DFT results

[r²SCAN+rVV10 with HSE06 band edges] LaOBr(001) (P4/nmm) with a KNdTe2(10-14) (R-3m) overlayer (remark: 4f levels left out): band offset VBM(KNdTe2) − VBM(LaOBr) = 3.22 eV, band offset CBM(KNdTe2) − CBM(LaOBr) = -0.213 eV
[r²SCAN+rVV10 with HSE06 band edges] Sb2Te2Se(0001) (R-3m) with a GeTe(11-20) (R3m) overlayer: band offset VBM(GeTe) − VBM(Sb2Te2Se) = 0.0424 eV, band offset CBM(GeTe) − CBM(Sb2Te2Se) = 0.541 eV
[r²SCAN+rVV10 with HSE06 band edges] MoSe2(0001) (P63/mmc) with an AlPO4(0001) (P3121) overlayer: band offset VBM(AlPO4) − VBM(MoSe2) = -3.18 eV, band offset CBM(AlPO4) − CBM(MoSe2) = 3.26 eV
[r²SCAN+rVV10 with HSE06 band edges] BaSrTi2O6(100) (I4mm) [perovskite (110)] with a ZnS(110) (F-43m) overlayer: band offset VBM(ZnS) − VBM(BaSrTi2O6) = 2.10 eV, band offset CBM(ZnS) − CBM(BaSrTi2O6) = 2.20 eV